Computed values

Calculations on SrPtSi3 (space group I4mm, no. 107) with DFT (PBEsol) yield an electrical resistivity of a square nanowire 8 nm wide at 300 K of 35.7 micro-ohm cm. With DFT (PBEsol), we obtain for La5ThAl2 (space group Amm2, no. 38) an electrical resistivity of a square nanowire 8 nm wide at 300 K of 186.7 micro-ohm cm. Calculations on Ni3CdInS2 (space group R-3m, no. 166) with DFT (PBEsol) yield an electrical resistivity of a square nanowire 8 nm wide at 300 K of 39.4 micro-ohm cm. Calculations on LiMgPdPt (space group F-43m, no. 216) with DFT (PBEsol) yield an electrical resistivity of a square nanowire 8 nm wide at 300 K of 17.1 micro-ohm cm. With DFT (PBEsol), we obtain for WB2 (space group Pmmn, no. 59) an electrical resistivity of a square nanowire 8 nm wide at 300 K of 24.6 micro-ohm cm. Calculations on Pt3CdIn2 (space group P6/mmm, no. 191) with DFT (PBEsol) yield an electrical resistivity of a square nanowire 8 nm wide at 300 K of 10.7 micro-ohm cm. Calculations on C14 Laves phase ScTc2 with DFT (PBEsol) yield an electrical resistivity of a square nanowire 8 nm wide at 300 K of 74.7 micro-ohm cm. With DFT (PBEsol), we obtain for SrAu2Si2 (space group I4/mmm, no. 139) an electrical resistivity of a square nanowire 8 nm wide at 300 K of 25.6 micro-ohm cm.